DFT results

| compound | case | theory | remark | quadrupole coupling C_Q of ¹⁷O [MHz] | field-gradient asymmetry η |
|---|---|---|---|---|---|
| amorphous In-Ga oxide (In:Ga = 1:5) | O atom (bonded to 3 Ga; 2.94 Å from the defect) at an O vacancy (charge +2; the missing O was bonded to 2 Ga; nearest metals Ga at 2.7 Å, Ga at 2.7 Å, Ga at 2.9 Å, Ga at 2.9 Å and Ga at 3.4 Å) | r2SCAN | such values missed their lab check; a learned potential made the glass; includes a lasting rearrangement of the glass | 5.69 | 0.59 |